1. sapphire (aluminum(III) oxide), interstitial ruthenium, charge +3, spin 1/2, about C1 symmetry, nucleus: Al with 6 O at 1.85 to 1.99 Å, 3.37 Å from the atom with the most spin, the higher in isotropic coupling's size of 2 such: DFT-HSE06 (remark: the sign means little, as η is near 1) quadrupole coupling eQVzz/h of ²⁷Al 1.39 MHz, field-gradient asymmetry η 0.94
2. 2H-aluminium nitride, pair made of a lithium-for-aluminum substitution and a titanium-for-aluminum substitution, charge 0, spin 1/2, about Cs symmetry, nucleus: Al with 4 N at 1.87 to 1.90 Å, 1.89 Å from the atom with the most spin: DFT-HSE06 quadrupole coupling eQVzz/h of ²⁷Al 4.52 MHz, field-gradient asymmetry η 0.23, net spin on the atom (in its Voronoi cell) -0.001 electrons, net s spin on the atom (in its PAW sphere) -0.003 electrons, net p spin on the atom (in its PAW sphere) -0.005 electrons, net d spin on the atom (in its PAW sphere) 0.004 electrons